Relaxed structures from a DFT study of the reaction O-H* + Cu(hfac)(vtms) → O-Cu(vtms)* + Hhfac (first ligand exchange; vtms = vinyltrimethylsilane) on hydroxylated α-Al2O3(0001), with 15.3 bridging OH per nm²

They can include metastable forms, forms that only their symmetry keeps from distorting, and reference structures, such as a clean host or a free molecule. Many lattices were held, and may come from another functional. Learned potentials proposed many of the starting structures, and made any amorphous part.

A slab (49 Al, 10 C, 1 Cu, 6 F, 34 H, 86 O and 1 Si atoms), relaxed in r2SCAN+rVV10 with the first 35 atoms held:
187
Lattice="12.5758 0 0 -6.2879 10.891 0 0 0 25" pbc="T T F"
Al 0.001 0 6
Al 8.085 1.556 6
Al 3.594 3.112 6
Al -0.897 4.668 6
Al 7.187 6.224 6
Al 2.696 7.78 6
Al -1.796 9.335 6
O 11.002 0.59 6.137
O 1.299 1.069 6.137
O 3.871 1.453 6.137
O 6.511 2.146 6.137
O 9.383 2.625 6.137
O -0.621 3.009 6.137
O 2.019 3.702 6.137
O 4.892 4.181 6.137
O 7.464 4.565 6.137
O -2.472 5.258 6.137
O 0.401 5.737 6.137
O 2.972 6.121 6.137
O 5.612 6.814 6.137
O -4.091 7.293 6.137
O -1.519 7.677 6.137
O 1.121 8.369 6.137
O 3.994 8.848 6.137
O 6.565 9.233 6.137
O -3.37 9.925 6.137
O -0.498 10.404 6.137
O 2.074 10.788 6.137
Al 5.39 1.038 7.002
Al 0.899 2.594 7.002
Al 8.984 4.149 7.002
Al 4.492 5.705 7.002
Al 0.001 7.261 7.002
Al -4.49 8.817 7.002
Al 3.594 10.373 7.002
Al 2.696 0.518 7.28
Al 10.78 2.075 7.28
Al 6.29 3.631 7.278
Al 1.797 5.187 7.279
Al -2.694 6.743 7.278
Al 5.391 8.299 7.279
Al 0.898 9.854 7.278
O 4.276 0.068 8.28
O 6.787 0.559 8.277
O 9.599 0.931 8.279
O -0.215 1.623 8.28
O 2.297 2.118 8.283
O 5.108 2.488 8.278
O 7.87 3.176 8.278
O 10.382 3.669 8.275
O 0.618 4.042 8.28
O 3.376 4.732 8.282
O 5.887 5.225 8.276
O 8.7 5.599 8.275
O -1.114 6.29 8.276
O 1.398 6.781 8.274
O 4.206 7.154 8.276
O 6.971 7.846 8.277
O -3.094 8.339 8.276
O -0.284 8.711 8.275
O 2.481 9.403 8.274
O 4.992 9.895 8.276
O -4.774 10.268 8.278
Al -0.898 4.668 9.146
Al 7.187 6.221 9.147
Al 2.694 7.781 9.143
Al 0.001 -0.001 9.151
Al 8.086 1.553 9.152
Al 3.599 3.111 9.151
Al -1.795 9.333 9.151
Al 5.391 1.036 9.607
Al 0.898 2.597 9.611
Al 8.979 4.148 9.606
Al 4.489 5.706 9.605
Al -0.004 7.264 9.605
Al -4.494 8.815 9.607
Al 3.591 10.373 9.607
O 1.309 8.265 10.445
O 8.36 0.12 10.461
O 11.188 0.475 10.467
O 1.111 0.965 10.464
O 3.871 1.68 10.458
O 6.696 2.031 10.464
O 9.198 2.517 10.462
O -0.619 3.231 10.466
O 2.202 3.596 10.492
O 4.698 4.075 10.47
O 7.459 4.786 10.451
O -2.288 5.142 10.458
O 0.208 5.627 10.451
O 2.969 6.335 10.464
O 5.799 6.703 10.453
O 8.297 7.186 10.46
O -1.523 7.901 10.457
O 3.807 8.741 10.455
O 6.565 9.456 10.461
O -3.186 9.812 10.462
O -0.687 10.297 10.462
Al 2.696 0.515 11.371
Al 10.778 2.07 11.385
Al 6.297 3.627 11.389
Al 1.78 5.196 11.391
Al -2.695 6.739 11.384
Al 5.392 8.291 11.378
Al 0.899 9.849 11.385
Al 12.554 0.014 11.722
Al 8.065 1.573 11.722
Al 3.582 3.13 11.719
Al -0.927 4.685 11.709
Al 7.169 6.236 11.713
Al 2.674 7.798 11.702
Al -1.82 9.351 11.722
O 8.712 5.76 12.545
O 1.518 6.679 12.545
O 4.212 7.318 12.548
O 6.939 0.438 12.604
H 4.837 0.59 12.635
O 9.607 1.095 12.565
O -0.421 1.539 12.629
O 2.463 1.995 12.607
H 0.332 2.154 12.636
O 5.117 2.655 12.572
O 7.658 3.091 12.622
O -2.04 3.55 12.608
O 0.617 4.235 12.59
O 6.026 5.111 12.563
H 3.951 5.3 12.594
O -1.32 6.211 12.609
H -0.57 6.832 12.615
O 6.757 7.75 12.628
O -2.949 8.221 12.602
O -0.277 8.88 12.556
O 2.274 9.308 12.624
O 5.145 9.769 12.609
O -4.764 10.439 12.562
O -2.219 10.881 12.622
H 8.4 3.72 12.662
O 3.206 4.668 12.677
H 7.516 8.36 12.662
H 3.024 9.929 12.654
H 7.312 0.158 13.445
H 2.908 1.636 13.38
H -1.633 3.244 13.424
H 4.366 7.617 13.447
H -2.576 7.935 13.442
H 5.537 9.477 13.438
H 9.764 1.343 13.476
H 5.328 2.903 13.474
H 0.692 4.614 13.47
H 6.276 4.898 13.467
H 8.866 5.975 13.466
H 1.724 6.547 13.477
H -0.094 9.095 13.471
H -4.598 10.68 13.475
H 1.474 2.821 14.516
Cu 3.201 4.617 14.937
H -1.092 4.676 15.055
H 3.728 2.112 15.158
O 5.029 5.314 15.244
O 2.383 6.443 15.185
F 7.584 5.93 15.293
F 0.965 8.638 15.369
C 1.867 3.206 15.46
H -0.03 5.98 15.581
C 5.287 6.488 15.595
C 3.026 7.452 15.572
F 2.752 9.838 15.665
C 3.165 2.815 15.776
C 4.405 7.568 15.759
F 7.148 8.003 15.773
C -0.549 5.078 15.916
C 6.758 6.736 15.976
C 2.165 8.668 15.961
H 4.803 8.515 16.1
H -0.84 1.858 16.396
H -1.305 5.384 16.649
Si 0.614 3.845 16.703
H 3.571 2.956 16.777
C -0.372 2.35 17.256
F 6.931 6.466 17.287
F 1.951 8.652 17.294
H 0.265 1.612 17.752
H 2.088 5.491 17.848
H -1.168 2.632 17.952
C 1.501 4.62 18.154
H 2.176 3.914 18.646
H 0.78 4.958 18.905

A slab (49 Al, 5 C, 1 Cu, 32 H, 84 O and 1 Si atoms), relaxed in r2SCAN+rVV10 with the first 35 atoms held:
172
Lattice="12.5758 0 0 -6.2879 10.891 0 0 0 25" pbc="T T F"
Al 0.001 0 6
Al 8.085 1.556 6
Al 3.594 3.112 6
Al -0.897 4.668 6
Al 7.187 6.224 6
Al 2.696 7.78 6
Al -1.796 9.335 6
O 11.002 0.59 6.137
O 1.299 1.069 6.137
O 3.871 1.453 6.137
O 6.511 2.146 6.137
O 9.383 2.625 6.137
O -0.621 3.009 6.137
O 2.019 3.702 6.137
O 4.892 4.181 6.137
O 7.464 4.565 6.137
O -2.472 5.258 6.137
O 0.401 5.737 6.137
O 2.972 6.121 6.137
O 5.612 6.814 6.137
O -4.091 7.293 6.137
O -1.519 7.677 6.137
O 1.121 8.369 6.137
O 3.994 8.848 6.137
O 6.565 9.233 6.137
O -3.37 9.925 6.137
O -0.498 10.404 6.137
O 2.074 10.789 6.137
Al 5.391 1.038 7.002
Al 0.899 2.594 7.002
Al 8.984 4.149 7.002
Al 4.492 5.705 7.002
Al 0.001 7.261 7.002
Al -4.491 8.817 7.002
Al 3.594 10.373 7.002
Al 2.695 0.518 7.278
Al 10.78 2.074 7.279
Al 6.29 3.63 7.276
Al 1.797 5.19 7.278
Al -2.692 6.743 7.278
Al 5.389 8.297 7.278
Al 0.9 9.853 7.279
O 4.272 0.071 8.282
O 6.785 0.561 8.277
O 9.6 0.931 8.278
O -0.215 1.62 8.28
O 2.294 2.115 8.284
O 5.105 2.489 8.281
O 7.871 3.175 8.279
O 10.384 3.668 8.279
O 0.615 4.04 8.279
O 3.379 4.731 8.274
O 5.892 5.223 8.275
O 8.704 5.596 8.277
O -1.118 6.292 8.272
O 1.398 6.785 8.272
O 4.213 7.155 8.273
O 6.974 7.843 8.279
O -3.095 8.34 8.275
O -0.286 8.716 8.271
O 2.482 9.403 8.277
O 4.992 9.892 8.275
O -4.775 10.268 8.279
Al 3.593 3.117 9.141
Al 7.195 6.218 9.148
Al -1.796 9.335 9.149
Al 6.285 10.887 9.147
Al 8.088 1.552 9.15
Al -0.899 4.672 9.15
Al 2.698 7.782 9.164
Al 5.387 1.04 9.607
Al 0.896 2.595 9.605
Al 8.989 4.144 9.609
Al 4.496 5.712 9.595
Al -0.003 7.272 9.604
Al -4.492 8.808 9.606
Al 3.585 10.362 9.611
O 0.196 5.624 10.431
O 2.981 6.344 10.428
O 1.304 8.269 10.446
O 8.356 0.123 10.459
O 11.185 0.466 10.468
O 1.102 0.964 10.474
O 3.856 1.687 10.469
O 6.692 2.037 10.465
O 9.199 2.515 10.468
O -0.614 3.211 10.475
O 2.202 3.61 10.48
O 4.706 4.082 10.467
O 7.47 4.782 10.46
O -2.278 5.129 10.469
O 5.812 6.69 10.454
O 8.312 7.181 10.464
O -1.524 7.906 10.451
O 3.802 8.736 10.465
O 6.56 9.444 10.457
O -3.191 9.813 10.463
O -0.695 10.305 10.461
Al 1.774 5.27 11.348
Al 2.684 0.514 11.366
Al 10.782 2.059 11.391
Al 6.3 3.628 11.382
Al -2.661 6.732 11.385
Al 5.378 8.269 11.376
Al 0.896 9.849 11.386
Al 8.063 1.57 11.72
Al 3.584 3.146 11.695
Al -0.888 4.662 11.728
Al 7.188 6.238 11.712
Al -1.824 9.364 11.719
Al 6.244 10.856 11.713
Al 2.637 7.77 11.767
O 4.232 7.285 12.529
O -0.286 8.904 12.548
O -4.766 10.445 12.548
O 4.037 0.013 12.615
O 6.925 0.451 12.596
H 4.804 0.614 12.642
O 9.603 1.092 12.562
O 2.389 2.068 12.614
O 5.1 2.659 12.567
O 7.663 3.094 12.626
O -2.007 3.531 12.617
H 8.416 3.712 12.646
O 0.677 4.279 12.617
O 3.228 4.682 12.641
O 6.057 5.107 12.606
H 3.99 5.297 12.591
O 8.729 5.759 12.564
O -1.277 6.197 12.607
O 1.55 6.641 12.572
H -0.466 6.747 12.639
O 6.772 7.751 12.62
O -2.924 8.213 12.618
H 7.528 8.362 12.636
O 2.273 9.329 12.622
O 5.128 9.732 12.603
H 3.032 9.939 12.626
O -0.457 1.453 12.669
H 1.076 3.399 12.652
H 0.385 1.914 12.755
H 7.271 0.168 13.446
H 2.769 1.772 13.448
H 6.463 4.816 13.427
H -2.481 7.912 13.418
H 5.5 9.44 13.44
H 9.774 1.339 13.471
H 5.267 2.928 13.471
H -1.617 3.275 13.458
H 8.89 6.032 13.468
H 4.425 7.441 13.454
H -0.115 9.062 13.477
H -4.555 10.572 13.473
Cu 2.057 5.587 14.056
H 1.239 9.117 14.73
H 3.713 8.517 14.917
C 2.318 4.826 15.821
H 4.434 7.174 15.844
H -0.145 8.623 15.756
C 0.901 8.947 15.759
H 1.896 3.821 15.86
H 0.413 5.778 15.894
C 1.492 5.963 15.881
C 3.781 8.05 15.906
H 3.373 4.889 16.087
H 0.961 9.893 16.306
Si 2.037 7.644 16.474
H 4.259 8.771 16.577
C 1.962 7.659 18.349
H 0.953 7.437 18.707
H 2.635 6.907 18.771
H 2.252 8.635 18.753

A slab (49 Al, 5 C, 1 Cu, 32 H, 84 O and 1 Si atoms), relaxed in r2SCAN+rVV10 with the first 35 atoms held:
172
Lattice="12.5758 0 0 -6.2879 10.891 0 0 0 25" pbc="T T F"
Al 0.001 0 6
Al 8.085 1.556 6
Al 3.594 3.112 6
Al -0.897 4.668 6
Al 7.187 6.224 6
Al 2.696 7.78 6
Al -1.796 9.335 6
O 11.002 0.59 6.137
O 1.299 1.069 6.137
O 3.871 1.453 6.137
O 6.511 2.146 6.137
O 9.383 2.625 6.137
O -0.621 3.009 6.137
O 2.019 3.702 6.137
O 4.892 4.181 6.137
O 7.464 4.565 6.137
O -2.472 5.258 6.137
O 0.401 5.737 6.137
O 2.972 6.121 6.137
O 5.612 6.814 6.137
O -4.091 7.293 6.137
O -1.519 7.677 6.137
O 1.121 8.369 6.137
O 3.994 8.848 6.137
O 6.565 9.233 6.137
O -3.37 9.925 6.137
O -0.498 10.404 6.137
O 2.074 10.789 6.137
Al 5.391 1.038 7.002
Al 0.899 2.594 7.002
Al 8.984 4.149 7.002
Al 4.492 5.705 7.002
Al 0.001 7.261 7.002
Al -4.491 8.817 7.002
Al 3.594 10.373 7.002
Al 2.695 0.517 7.278
Al 10.78 2.074 7.279
Al 6.29 3.631 7.277
Al 1.796 5.191 7.278
Al -2.693 6.743 7.277
Al 5.389 8.297 7.279
Al 0.9 9.853 7.279
O 4.272 0.072 8.281
O 6.786 0.561 8.276
O 9.601 0.931 8.277
O -0.214 1.619 8.28
O 2.294 2.115 8.284
O 5.105 2.489 8.281
O 7.871 3.176 8.279
O 10.383 3.668 8.278
O 0.616 4.039 8.279
O 3.379 4.731 8.275
O 5.892 5.223 8.276
O 8.703 5.597 8.277
O -1.118 6.292 8.272
O 1.398 6.784 8.273
O 4.212 7.155 8.274
O 6.974 7.843 8.279
O -3.095 8.34 8.275
O -0.287 8.715 8.272
O 2.481 9.403 8.277
O 4.991 9.892 8.275
O -4.775 10.268 8.28
Al 8.089 1.552 9.149
Al 3.593 3.117 9.142
Al -0.9 4.671 9.149
Al 7.194 6.218 9.149
Al -1.796 9.335 9.149
Al 6.285 10.886 9.147
Al 2.698 7.782 9.166
Al 5.387 1.041 9.606
Al 0.896 2.595 9.604
Al 8.989 4.145 9.609
Al 4.496 5.712 9.596
Al -0.004 7.27 9.603
Al -4.493 8.809 9.607
Al 3.586 10.361 9.61
O 0.196 5.622 10.429
O 2.981 6.343 10.434
O 1.303 8.265 10.447
O 8.357 0.124 10.456
O 11.185 0.466 10.467
O 1.102 0.964 10.475
O 3.857 1.687 10.468
O 6.693 2.036 10.465
O 9.2 2.515 10.467
O -0.617 3.21 10.471
O 2.203 3.609 10.48
O 4.707 4.081 10.467
O 7.47 4.785 10.46
O -2.279 5.131 10.469
O 5.809 6.691 10.458
O 8.313 7.182 10.465
O -1.522 7.907 10.454
O 3.799 8.735 10.467
O 6.558 9.443 10.458
O -3.19 9.813 10.462
O -0.694 10.308 10.458
Al 1.772 5.266 11.347
Al 2.685 0.514 11.366
Al 10.782 2.058 11.39
Al 6.301 3.629 11.382
Al -2.66 6.733 11.389
Al 5.373 8.268 11.381
Al 0.899 9.851 11.377
Al 8.063 1.572 11.719
Al 3.589 3.146 11.696
Al -0.89 4.66 11.724
Al 7.188 6.24 11.713
Al -1.82 9.365 11.719
Al 6.245 10.855 11.713
Al 2.625 7.761 11.774
O 4.222 7.293 12.545
O -0.277 8.91 12.546
O -4.765 10.446 12.547
O 4.04 0.014 12.615
O 6.933 0.45 12.601
H 4.804 0.618 12.643
O 9.602 1.092 12.561
O 2.392 2.067 12.613
O 5.105 2.655 12.566
O 7.664 3.096 12.625
H 1.072 3.382 12.623
O -2.008 3.53 12.615
H 8.417 3.714 12.647
O 0.675 4.263 12.604
O 3.235 4.68 12.644
O 6.056 5.108 12.602
H 3.994 5.3 12.602
O 8.73 5.763 12.566
O -1.273 6.194 12.608
O 1.545 6.625 12.584
H -0.457 6.74 12.635
O 6.771 7.753 12.619
O -2.919 8.216 12.62
H 7.526 8.367 12.631
O 2.267 9.327 12.621
O 5.124 9.736 12.601
H 3.034 9.927 12.623
O -0.46 1.451 12.671
H 0.38 1.91 12.771
H 7.328 0.146 13.424
H 2.766 1.771 13.449
H 6.451 4.823 13.43
H -2.483 7.926 13.428
H 5.48 9.456 13.448
H 9.774 1.338 13.47
H 5.277 2.916 13.471
H -1.619 3.276 13.456
H 8.888 6.038 13.47
H 4.385 7.494 13.469
H -0.093 9.123 13.461
H -4.545 10.55 13.472
Cu 2.033 5.519 14.056
H 2.931 8.486 14.755
H -0.335 7.931 14.935
H 0.168 9.444 15.735
H 2.029 3.652 15.776
C 2.293 4.709 15.807
H 0.267 5.351 15.77
C 3.068 8.225 15.81
C 1.301 5.702 15.857
H 3.919 7.541 15.908
C -0.017 8.375 15.884
H 3.307 4.917 16.149
H 3.318 9.141 16.356
Si 1.502 7.448 16.476
H -0.849 8.281 16.589
C 1.566 7.457 18.351
H 2.463 6.945 18.714
H 1.584 8.479 18.743
H 0.698 6.95 18.782

A slab (49 Al, 5 C, 1 Cu, 32 H, 84 O and 1 Si atoms), relaxed in r2SCAN+rVV10 with the first 35 atoms held:
172
Lattice="12.5758 0 0 -6.2879 10.891 0 0 0 25" pbc="T T F"
Al 0.001 0 6
Al 8.085 1.556 6
Al 3.594 3.112 6
Al -0.897 4.668 6
Al 7.187 6.224 6
Al 2.696 7.78 6
Al -1.796 9.335 6
O 11.002 0.59 6.137
O 1.299 1.069 6.137
O 3.871 1.453 6.137
O 6.511 2.146 6.137
O 9.383 2.625 6.137
O -0.621 3.009 6.137
O 2.019 3.702 6.137
O 4.892 4.181 6.137
O 7.464 4.565 6.137
O -2.472 5.258 6.137
O 0.401 5.737 6.137
O 2.972 6.121 6.137
O 5.612 6.814 6.137
O -4.091 7.293 6.137
O -1.519 7.677 6.137
O 1.121 8.369 6.137
O 3.994 8.848 6.137
O 6.565 9.233 6.137
O -3.37 9.925 6.137
O -0.498 10.404 6.137
O 2.074 10.789 6.137
Al 5.391 1.038 7.002
Al 0.899 2.594 7.002
Al 8.984 4.149 7.002
Al 4.492 5.705 7.002
Al 0.001 7.261 7.002
Al -4.491 8.817 7.002
Al 3.594 10.373 7.002
Al 2.695 0.518 7.279
Al 10.78 2.074 7.279
Al 6.289 3.63 7.277
Al 1.797 5.189 7.279
Al -2.693 6.743 7.276
Al 5.388 8.3 7.279
Al 0.901 9.853 7.279
O 4.276 0.066 8.28
O 6.787 0.56 8.275
O 9.599 0.934 8.276
O -0.213 1.622 8.279
O 2.296 2.117 8.282
O 5.107 2.489 8.28
O 7.867 3.179 8.282
O 10.379 3.67 8.276
O 0.618 4.041 8.278
O 3.379 4.73 8.278
O 5.889 5.224 8.281
O 8.697 5.598 8.278
O -1.117 6.289 8.272
O 1.401 6.782 8.275
O 4.209 7.153 8.277
O 6.97 7.847 8.279
O -3.094 8.338 8.274
O -0.283 8.711 8.273
O 2.48 9.403 8.278
O 4.992 9.895 8.275
O -4.772 10.269 8.278
Al 8.089 1.551 9.15
Al 3.594 3.112 9.145
Al -0.898 4.667 9.142
Al 7.186 6.226 9.143
Al -1.792 9.329 9.147
Al 0 -0.001 9.152
Al 2.698 7.783 9.17
Al 5.39 1.029 9.603
Al 0.895 2.594 9.611
Al 8.978 4.15 9.605
Al 4.49 5.711 9.599
Al 0.004 7.262 9.604
Al -4.492 8.82 9.604
Al 3.591 10.368 9.612
O 0.2 5.622 10.441
O 8.359 0.127 10.458
O 11.188 0.483 10.461
O 1.117 0.966 10.469
O 3.862 1.668 10.456
O 6.692 2.033 10.459
O 9.188 2.523 10.466
O -0.626 3.228 10.457
O 2.2 3.594 10.49
O 4.695 4.075 10.474
O 7.455 4.795 10.469
O -2.293 5.142 10.462
O 2.981 6.325 10.453
O 5.796 6.707 10.469
O 8.309 7.186 10.454
O -1.518 7.896 10.452
O 1.31 8.246 10.457
O 3.802 8.738 10.46
O 6.568 9.466 10.454
O -3.181 9.803 10.464
O -0.68 10.293 10.459
Al 2.696 0.492 11.385
Al 10.774 2.069 11.384
Al 6.287 3.625 11.359
Al 1.771 5.222 11.377
Al -2.676 6.736 11.383
Al 5.382 8.334 11.384
Al 0.917 9.838 11.379
Al -0.016 0.031 11.726
Al 8.056 1.579 11.722
Al 3.552 3.076 11.706
Al -0.92 4.671 11.702
Al 7.186 6.271 11.696
Al -1.802 9.342 11.713
Al 2.663 7.735 11.773
O 5.12 2.666 12.54
O 6.935 0.442 12.604
H 4.849 0.567 12.627
O 9.595 1.113 12.564
O -0.426 1.549 12.628
O 2.451 1.971 12.622
O 7.634 3.121 12.618
O -2.049 3.555 12.601
H 8.396 3.729 12.645
O 0.622 4.2 12.579
H 4.154 5.006 12.562
O 5.985 5.173 12.606
O 8.7 5.767 12.57
O -1.296 6.195 12.615
O 1.607 6.586 12.627
H -0.512 6.779 12.636
O 4.256 7.437 12.629
O 6.78 7.781 12.602
O -2.92 8.207 12.61
H 7.522 8.409 12.638
O -0.262 8.875 12.551
O 2.289 9.314 12.594
O 5.127 9.812 12.577
H 3.067 9.9 12.614
O -4.763 10.423 12.561
O -2.21 10.864 12.619
H 0.315 2.179 12.666
O 3.261 4.624 12.667
H 4.711 6.614 12.838
H 7.312 0.15 13.44
H 2.863 1.664 13.435
H -1.649 3.268 13.427
H 0.651 4.657 13.427
H 6.363 4.87 13.439
H -2.497 7.918 13.424
H 5.388 9.457 13.431
H 9.783 1.341 13.474
H 5.338 2.783 13.464
H 8.849 6.073 13.466
H -0.104 9.09 13.472
H -4.606 10.657 13.476
Cu 2.49 5.816 14.106
H 1.468 9.134 14.599
H 4.315 8.221 14.836
C 1.218 9.096 15.666
C 3.116 5.22 15.845
H 0.202 8.709 15.797
H 4.171 5.478 15.943
C 4.202 8.453 15.901
H 2.887 4.162 15.966
C 2.13 6.211 15.988
H 4.373 9.527 16.039
H 1.253 10.11 16.077
H 1.108 5.856 16.167
H 4.983 7.922 16.455
Si 2.485 7.983 16.468
C 2.355 8.095 18.335
H 1.349 7.836 18.681
H 2.574 9.11 18.681
H 3.06 7.415 18.822

A slab (49 Al, 5 C, 1 Cu, 32 H, 84 O and 1 Si atoms), relaxed in r2SCAN+rVV10 with the first 35 atoms held:
172
Lattice="12.5758 0 0 -6.2879 10.891 0 0 0 25" pbc="T T F"
Al 0.001 0 6
Al 8.085 1.556 6
Al 3.594 3.112 6
Al -0.897 4.668 6
Al 7.187 6.224 6
Al 2.696 7.78 6
Al -1.796 9.335 6
O 11.002 0.59 6.137
O 1.299 1.069 6.137
O 3.871 1.453 6.137
O 6.511 2.146 6.137
O 9.383 2.625 6.137
O -0.621 3.009 6.137
O 2.019 3.702 6.137
O 4.892 4.181 6.137
O 7.464 4.565 6.137
O -2.472 5.258 6.137
O 0.401 5.737 6.137
O 2.972 6.121 6.137
O 5.612 6.814 6.137
O -4.091 7.293 6.137
O -1.519 7.677 6.137
O 1.121 8.369 6.137
O 3.994 8.848 6.137
O 6.565 9.233 6.137
O -3.37 9.925 6.137
O -0.498 10.404 6.137
O 2.074 10.788 6.137
Al 5.39 1.038 7.002
Al 0.899 2.594 7.002
Al 8.984 4.149 7.002
Al 4.492 5.705 7.002
Al 0.001 7.261 7.002
Al -4.49 8.817 7.002
Al 3.594 10.373 7.002
Al 2.695 0.518 7.277
Al 10.781 2.076 7.28
Al 6.29 3.632 7.278
Al 1.795 5.187 7.279
Al -2.693 6.741 7.279
Al 5.39 8.299 7.28
Al 0.9 9.854 7.277
O 4.277 0.067 8.279
O 6.788 0.56 8.278
O 9.6 0.931 8.278
O -0.213 1.619 8.276
O 2.298 2.114 8.274
O 5.108 2.489 8.279
O 7.868 3.178 8.279
O 10.379 3.672 8.273
O 0.618 4.043 8.278
O 3.379 4.735 8.279
O 5.888 5.226 8.28
O 8.698 5.6 8.277
O -1.117 6.292 8.273
O 1.4 6.784 8.273
O 4.208 7.154 8.282
O 6.969 7.846 8.281
O -3.095 8.339 8.277
O -0.283 8.713 8.275
O 2.482 9.402 8.279
O 4.992 9.893 8.278
O -4.773 10.267 8.278
Al 0.002 -0.001 9.149
Al 8.09 1.556 9.149
Al 3.593 3.111 9.136
Al -1.795 9.333 9.148
Al -0.903 4.668 9.16
Al 7.188 6.221 9.152
Al 2.693 7.777 9.151
Al 5.396 1.034 9.603
Al 0.895 2.601 9.608
Al 8.986 4.152 9.608
Al 4.486 5.709 9.612
Al -0.005 7.266 9.601
Al -4.494 8.814 9.607
Al 3.593 10.371 9.608
O -0.631 3.224 10.441
O 0.2 5.638 10.434
O 8.361 0.12 10.46
O 11.189 0.476 10.464
O 1.118 0.971 10.464
O 3.875 1.672 10.458
O 6.696 2.033 10.465
O 9.193 2.518 10.459
O 2.224 3.585 10.463
O 4.71 4.079 10.473
O 7.463 4.79 10.462
O -2.286 5.137 10.468
O 2.966 6.332 10.472
O 5.797 6.701 10.471
O 8.298 7.185 10.463
O -1.522 7.904 10.457
O 1.31 8.262 10.454
O 3.812 8.739 10.466
O 6.569 9.461 10.463
O -3.187 9.813 10.464
O -0.684 10.297 10.462
Al 2.696 0.512 11.368
Al 10.778 2.079 11.376
Al 6.306 3.632 11.385
Al 1.74 5.18 11.376
Al -2.687 6.727 11.38
Al 5.399 8.299 11.388
Al 0.902 9.847 11.382
Al -0.019 0.032 11.718
Al 8.066 1.572 11.716
Al 3.603 3.116 11.682
Al 7.166 6.244 11.722
Al 2.685 7.798 11.717
Al -1.82 9.347 11.715
Al -0.874 4.671 11.754
O 6.939 0.44 12.605
H 4.853 0.58 12.623
O 9.605 1.095 12.562
O -0.424 1.554 12.619
H 0.281 2.229 12.626
O 5.128 2.658 12.562
O 7.672 3.096 12.624
O -2.038 3.547 12.604
H 8.434 3.703 12.649
O 0.647 4.247 12.554
O 6.047 5.106 12.619
O 8.705 5.766 12.569
O -1.324 6.218 12.61
O 1.532 6.691 12.555
H -0.562 6.825 12.619
O 4.219 7.316 12.578
O 6.77 7.768 12.626
O -2.947 8.221 12.603
H 7.532 8.373 12.647
O -0.279 8.884 12.569
O 2.276 9.32 12.622
O 5.154 9.78 12.611
H 3.023 9.945 12.646
O -4.762 10.459 12.569
O -2.211 10.881 12.62
O 2.504 2.007 12.654
O 3.165 4.619 12.666
H 3.891 5.266 12.773
H 7.342 0.155 13.429
H 3.023 1.618 13.369
H -1.624 3.264 13.425
H 6.48 4.812 13.426
H -2.544 7.928 13.426
H 5.568 9.491 13.43
H 9.772 1.383 13.461
H 5.295 2.924 13.466
H 8.868 6.03 13.475
H 1.696 6.457 13.47
H 4.363 7.625 13.474
H -0.121 9.165 13.471
H -4.617 10.761 13.466
Cu 1.773 4.01 14.013
H -1.823 5.034 14.708
H 0.312 6.855 14.949
H 0.603 2.57 15.657
H 3.056 2.716 15.79
C 1.047 3.566 15.761
C 2.454 3.626 15.792
C -1.797 4.75 15.765
H 10.382 3.734 15.869
C 0.595 6.611 15.978
H 1.684 6.687 16.068
H 2.964 4.504 16.189
H -2.474 5.418 16.31
Si -0.062 4.915 16.436
H 0.162 7.378 16.629
C -0.085 4.738 18.304
H -0.471 3.759 18.604
H 0.921 4.835 18.722
H -0.719 5.501 18.767
